First-principles data

LDA predicts that antipolar o-ZrO2 (Pbca) (+1% biaxial strain relative to the polar phase's (011) plane, lowest-energy orientation for this phase) (remark: not checked against measurements) has a shortest edge length of the pseudo-cubic unit cell of 4.989 Å, a b_pc (a_pc ≤ b_pc ≤ c_pc) of 5.041 Å and a pseudocubic long-axis length of 5.266 Å.
r2SCAN predicts that antipolar orthorhombic (Pbca) Hf0.5Zr0.5O2 with C on 3.12% of the anion sites and compensating vacancies on 3.12% of the O sites (stress-free, one quasi-random Hf16Zr16C2O60 cell) (remark: not checked against measurements) has a shortest edge length of the pseudo-cubic unit cell of 5.057 Å, a b_pc (a_pc ≤ b_pc ≤ c_pc) of 5.104 Å and a pseudocubic long-axis length of 5.229 Å.
LDA gives the antipolar Pbca phase of HfO2 with Gd substituted on 12.5% of the cation sites and 3.12% of the O sites vacant for charge compensation (ε_xx = ε_yy = 0% referred to the polar phase's (001) plane, this phase's own lowest-energy orientation, one SQS realization, Hf28Gd4O62) (remark: not checked against measurements) a shortest edge length of the pseudo-cubic unit cell of 5.024 Å, a b_pc (a_pc ≤ b_pc ≤ c_pc) of 5.066 Å and a pseudocubic long-axis length of 5.198 Å.
r2SCAN+rVV10 gives polar orthorhombic (Pca21) Hf0.5Zr0.5O2 with Al on 6.25% of the cation sites and Ta on 6.25% of the cation sites (clamped to the polar phase's (001) plane at -2% biaxial strain, in its own lowest orientation, one quasi-random Hf14Zr14Al2Ta2O64 cell) (remark: not checked against measurements) a shortest edge length of the pseudo-cubic unit cell of 4.898 Å, a b_pc (a_pc ≤ b_pc ≤ c_pc) of 5.147 Å and a pseudocubic long-axis length of 5.264 Å.
PBEsol predicts that HfO2:Sn (Pca2₁, Sn on 6.25% of cation sites) (ε_xx = ε_yy = 0% referred to the polar phase's (001) plane, this phase's own lowest-energy orientation, one SQS realization, Hf30Sn2O64) (remark: not checked against measurements) has a shortest edge length of the pseudo-cubic unit cell of 5.017 Å, a b_pc (a_pc ≤ b_pc ≤ c_pc) of 5.046 Å and a pseudocubic long-axis length of 5.234 Å.
r2SCAN predicts that orthorhombic antipolar Hf0.5Zr0.5O2 (space group No. 61, Pbca) containing barium on 6.25% and niobium on 12.5% of its cation sites (0 GPa, Hf13Zr13Nb4Ba2O64 quasirandom supercell, single configuration) (remark: not checked against measurements) has a shortest edge length of the pseudo-cubic unit cell of 5.057 Å, a b_pc (a_pc ≤ b_pc ≤ c_pc) of 5.118 Å and a pseudocubic long-axis length of 5.285 Å.
r2SCAN+rVV10 predicts that strontium and tantalum co-doped Hf0.5Zr0.5O2, monoclinic P21/c polymorph, 3.12% and 6.25% of cation sites respectively (0 GPa, Zr15Hf14Ta2SrO64 quasirandom supercell, single configuration) (remark: not checked against measurements) has a shortest edge length of the pseudo-cubic unit cell of 5.113 Å, a b_pc (a_pc ≤ b_pc ≤ c_pc) of 5.217 Å and a pseudocubic long-axis length of 5.273 Å.
PBEsol gives m-HfO2 (P21/c) with 6.25% S on the anion sublattice (no external stress, supercell composition Hf32O60S4) (remark: not checked against measurements) a shortest edge length of the pseudo-cubic unit cell of 5.149 Å, a b_pc (a_pc ≤ b_pc ≤ c_pc) of 5.205 Å and a pseudocubic long-axis length of 5.268 Å.
LDA predicts that Sr-substituted polar orthorhombic Hf0.5Zr0.5O2 with Sr on 6.25% of cation sites and 3.12% of the O sites vacant to compensate it (ε_xx = ε_yy = +2% referred to the polar phase's (001) plane, this phase's own lowest-energy orientation, one SQS realization, Hf15Zr15Sr2O62) (remark: not checked against measurements) has a shortest edge length of the pseudo-cubic unit cell of 4.946 Å, a b_pc (a_pc ≤ b_pc ≤ c_pc) of 5.102 Å and a pseudocubic long-axis length of 5.324 Å.
r2SCAN+rVV10 predicts that tetragonal P42/nmc HfO2 with C occupying 1.56% of anion sites and compensating V_O on 1.56% of O sites (no external stress, supercell composition Hf32CO62) (remark: not checked against measurements; the tetragonal cell is distorted, and is tetragonal only on average) has a shortest edge length of the pseudo-cubic unit cell of 5.062 Å, a b_pc (a_pc ≤ b_pc ≤ c_pc) of 5.089 Å and a pseudocubic long-axis length of 5.159 Å.
LDA predicts that orthorhombic antipolar Hf0.5Zr0.5O2 (space group No. 61, Pbca) containing yttrium on 12.5% and molybdenum on 6.25% of its cation sites (0 GPa, Hf13Zr13Y4Mo2O64 quasirandom supercell, single configuration) (remark: not checked against measurements) has a shortest edge length of the pseudo-cubic unit cell of 4.998 Å, a b_pc (a_pc ≤ b_pc ≤ c_pc) of 5.042 Å and a pseudocubic long-axis length of 5.211 Å.
r2SCAN+rVV10 gives polar orthorhombic (Pca21) Hf0.5Zr0.5O2 with Er on 6.25% of the cation sites and compensating vacancies on 1.56% of the O sites (clamped to the polar phase's (001) plane at 0% biaxial strain, in its own lowest orientation, one quasi-random Hf15Zr15Er2O63 cell) (remark: not checked against measurements) a shortest edge length of the pseudo-cubic unit cell of 5.054 Å, a b_pc (a_pc ≤ b_pc ≤ c_pc) of 5.090 Å and a pseudocubic long-axis length of 5.261 Å.
HSE06 gives strontium and tungsten co-doped HfO2, monoclinic P21/c polymorph, 6.25% and 6.25% of cation sites respectively (0 GPa, Hf28Sr2W2O64 quasirandom supercell, single configuration) (remark: not checked against measurements) a shortest edge length of the pseudo-cubic unit cell of 5.155 Å, a b_pc (a_pc ≤ b_pc ≤ c_pc) of 5.191 Å and a pseudocubic long-axis length of 5.333 Å.
r2SCAN gives tetragonal P42/nmc Hf0.5Zr0.5O2 with N occupying 3.12% of anion sites and compensating V_O on 1.56% of O sites (ε_xx = ε_yy = -2% referred to the polar phase's (111) plane, this phase's own lowest-energy orientation, one SQS realization, Hf16Zr16O61N2) (remark: not checked against measurements; the tetragonal cell has distorted in this method) a shortest edge length of the pseudo-cubic unit cell of 5.145 Å, a b_pc (a_pc ≤ b_pc ≤ c_pc) of 5.160 Å and a pseudocubic long-axis length of 5.241 Å.
LDA predicts that P42/nmc tetragonal Hf0.5Zr0.5O2 containing 6.25% silicon and 6.25% cerium on the metal sites (0 GPa, Hf14Zr14Si2Ce2O64 quasirandom supercell, single configuration) (remark: not checked against measurements; the tetragonal cell is distorted, and is tetragonal only on average) has a shortest edge length of the pseudo-cubic unit cell of 5.034 Å, a b_pc (a_pc ≤ b_pc ≤ c_pc) of 5.058 Å and a pseudocubic long-axis length of 5.074 Å.
r2SCAN predicts that Gd-substituted polar orthorhombic HfO2 with Gd on 6.25% of cation sites and 1.56% of the O sites vacant to compensate it (ε_xx = ε_yy = -1% referred to the polar phase's (001) plane, this phase's own lowest-energy orientation, one SQS realization, Hf30Gd2O63) (remark: not checked against measurements) has a shortest edge length of the pseudo-cubic unit cell of 4.999 Å, a b_pc (a_pc ≤ b_pc ≤ c_pc) of 5.125 Å and a pseudocubic long-axis length of 5.214 Å.
HSE06 predicts that P42/nmc tetragonal HfO2 containing 6.25% yttrium and 3.12% molybdenum on the metal sites (0 GPa, Hf29Y2MoO64 quasirandom supercell, single configuration) (remark: not checked against measurements; the tetragonal cell is distorted, and is tetragonal only on average) has a shortest edge length of the pseudo-cubic unit cell of 5.080 Å, a b_pc (a_pc ≤ b_pc ≤ c_pc) of 5.092 Å and a pseudocubic long-axis length of 5.205 Å.
LDA gives tetragonal P42/nmc Hf0.5Zr0.5O2 with Ba substituting 6.25% of the cation sites and charge-compensating vacancies on 3.12% of the O sites (ε_xx = ε_yy = 0% referred to the polar phase's (111) plane, this phase's own lowest-energy orientation, one SQS realization, Hf15Zr15Ba2O62) (remark: not checked against measurements; the tetragonal cell is distorted, and is tetragonal only on average) a shortest edge length of the pseudo-cubic unit cell of 5.055 Å, a b_pc (a_pc ≤ b_pc ≤ c_pc) of 5.120 Å and a pseudocubic long-axis length of 5.138 Å.
PBEsol gives the antipolar Pbca phase of HfO2 with Er substituted on 6.25% of the cation sites and 1.56% of the O sites vacant for charge compensation (ε_xx = ε_yy = -2% referred to the polar phase's (001) plane, this phase's own lowest-energy orientation, one SQS realization, Hf30Er2O63) (remark: not checked against measurements) a shortest edge length of the pseudo-cubic unit cell of 4.931 Å, a b_pc (a_pc ≤ b_pc ≤ c_pc) of 5.135 Å and a pseudocubic long-axis length of 5.245 Å.